Calculated properties

cubic SrNbO3, uniaxially strained by -0.5% along [110] by DFT-LDA (remark: without LO-TO splitting) => highest phonon wavenumber at q = 0 (without LO–TO splitting) 668 cm⁻¹